First-principles data

Q: What does HSE06 give for Au substituting for Ag (site 1 of 2) in Pt3Ag4 [R3] (1 in 16)?
A: The energy of substitution is -0.05 eV.

Q: What does r²SCAN+D3(BJ) give for Cd substituting for Ge in kesterite-type ZnCu₂GeS₄ (1-in-4 replacement)?
A: The energy of substitution is 0.58 eV.

Q: What does LDA give for a substitutional Sb atom in fcc Ni (1-in-27 replacement) (remark: doubtful)?
A: The energy of substitution is -0.29 eV.

Task: estimate the vdW-DF-C09 result for Y substituting for Sc in ScBr₂I [C2/m] (1-in-8 replacement) (remark: doubtful: it includes the strain energy of another functional's geometry).
Answer: energy of substitution -0.50 eV

Q: What does HSE06 give for Mn substituting for Mo in Mo₂Ta₃ [I4/mmm] (1-in-10 replacement)?
A: The energy of substitution is 1.52 eV.

Task: estimate the PBEsol result for Re substituting for Si in C40 CrSi₂ (1-in-18 replacement).
Answer: energy of substitution 3.12 eV

Task: estimate the rev-vdW-DF2 result for P substituting for Te in Nb₃Te₂ [I4/mmm] (1-in-10 replacement).
Answer: energy of substitution -0.34 eV

Task: estimate the vdW-DF2 result for Ni substituting for Al in Al₂ZnTe₄ [P4̄2m] (1-in-8 replacement).
Answer: energy of substitution 2.41 eV

Q: What does r2SCAN give for S substituting for Sb (7-fold site) in Ba₅Sb₄ [P2₁/c] (1-in-16 replacement)?
A: The energy of substitution is -1.68 eV.

Task: estimate the r²SCAN+D3(BJ) result for P substituting for Te (site 3 of 3) in W₂Nb₂Se₅Te₃ [P1] (1-in-6 replacement).
Answer: energy of substitution 0.46 eV

Q: What does r2SCAN give for Al substituting for Zn in Gd2ZnO4 [C2/m] (1 in 4)?
A: The energy of substitution is -2.48 eV.

Task: estimate the PET-OMat-S (machine-learned potential) result for Ti substituting for Sc in Au₂IrSc [P4/mmm] (1-in-8 replacement).
Answer: energy of substitution 1.09 eV

Task: estimate the PBEsol result for Zn substituting for Co in NiCoY₂B₂N₂ [P4̄m2] (1-in-4 replacement).
Answer: energy of substitution 1.32 eV

Q: What does vdW-DF3-opt2 give for Cd substituting for Sc in Sc₂BaTe₄ [Cmcm] (1-in-8 replacement) (remark: doubtful: it includes the strain energy of another functional's geometry)?
A: The energy of substitution is 3.01 eV.

Task: estimate the optB88-vdW result for Zn substituting for Bi (site 2 of 2) in Sr2Bi2O5 [P21/m] (1 in 8) (remark: doubtful: it includes the strain energy of another functional's geometry).
Answer: energy of substitution 0.75 eV

Task: estimate the HSE06 result for Ga substituting for Si in PdCoSi [P4/nmm] (1-in-8 replacement) (remark: doubtful: it includes the strain energy of another functional's geometry).
Answer: energy of substitution -2.33 eV

Task: estimate the PBEsol result for O substituting for F (site 1 of 6) in AgPdF₆ [P1̄] (1-in-36 replacement).
Answer: energy of substitution 1.92 eV

Task: estimate the HSE06 result for Nb substituting for Zr in Bi₂Ni₂ZrMg [Fdd2] (1-in-4 replacement) (remark: doubtful: it includes the strain energy of another functional's geometry).
Answer: energy of substitution 2.00 eV

Task: estimate the HSE06+D3(BJ) result for Te substituting for S (site 2 of 2) in Hf5S4Se6 [P-1] (1 in 8) (remark: doubtful: it includes the strain energy of another functional's geometry).
Answer: energy of substitution 1.52 eV

Task: estimate the vdW-DF-cx result for Ti substituting for Hf in Hf2NbC3 [P-3m1] (1 in 8) (remark: doubtful: it includes the strain energy of another functional's geometry).
Answer: energy of substitution 0.37 eV

Task: estimate the PBEsol result for As substituting for Zn in ZnO2 [Pa-3] (1 in 16).
Answer: energy of substitution 3.28 eV

Task: estimate the r²SCAN+SOC result for Ti substituting for Zr in Ta₃ZrC₄ [Pmmm] (1-in-4 replacement).
Answer: energy of substitution -0.13 eV

Task: estimate the LDA result for Ge substituting for Bi in BiInRbH [R3m] (1-in-8 replacement) (remark: doubtful: it includes the strain energy of another functional's geometry).
Answer: energy of substitution 0.84 eV

Q: What does PBEsol give for In substituting for Ga (site 2 of 2) in Ga₃Sc₅N₈ [P2/m] (1-in-6 replacement)?
A: The energy of substitution is 0.91 eV.

Q: What does rSCAN give for Sc substituting for Ga in 3R-GaAgO₂ (1-in-7 replacement) (remark: doubtful: it includes the strain energy of another functional's geometry)?
A: The energy of substitution is -3.93 eV.

Q: What does PBEsol give for Pb substituting for Al (site 1 of 5) in Al₅In₂As₆Sb [Cm] (1-in-10 replacement)?
A: The energy of substitution is 1.63 eV.

Q: What does LDA give for Li substituting for Ag in Ga₂AgSe₄ [P4̄2m] (1-in-4 replacement) (remark: doubtful: it includes the strain energy of another functional's geometry)?
A: The energy of substitution is -1.71 eV.

Task: estimate the PET-OMat-S (machine-learned potential) result for Al substituting for In in In₂Ir₂Sr [I4/mmm] (1-in-10 replacement).
Answer: energy of substitution -0.75 eV

Task: estimate the HSE06 result for Se substituting for Sb in chalcopyrite ZnSiSb₂ (1-in-32 replacement) (remark: doubtful).
Answer: energy of substitution 0.37 eV

Q: What does OFR2 give for Si substituting for P (next to 4 In) in GaInP₂ [P4̄m2] (1-in-12 replacement) (remark: doubtful: it includes the strain energy of another functional's geometry)?
A: The energy of substitution is 1.66 eV.

Task: estimate the HSE06 result for Sn substituting for Bi in LaBiAl2O6 [R3] (1 in 4) (remark: doubtful: it includes the strain energy of another functional's geometry).
Answer: energy of substitution 0.70 eV

Q: What does r2SCAN give for Be substituting for Ge (10-fold site) in Nb₅Ge₃ [Fmmm] (1-in-12 replacement)?
A: The energy of substitution is 1.34 eV.